Crystal; Symmetry; System; Functional; Remark; Result
PbSnS2; P2_1/m; -; rev-vdW-DF2; doubtful; volume 26 Å³/atom
MgFe3Cr8O16; P-4m2; -; r2SCAN meta-GGA; -; magnetic moment 0.4 μ_B/atom
MnFeNi6; Cmmm; +1.5% biaxial strain in the (001) plane; DFT (PBEsol); -; magnetic moment 1.2 μ_B/atom
TiNiCu2Al8; P422; -; SevenNet-0 (machine-learned potential); "doubtful: it relaxed to a cell whose proportions differ from the given one's by over 8%; without LO-TO splitting"; maximum zone-center phonon frequency (no LO-TO splitting) 316 1/cm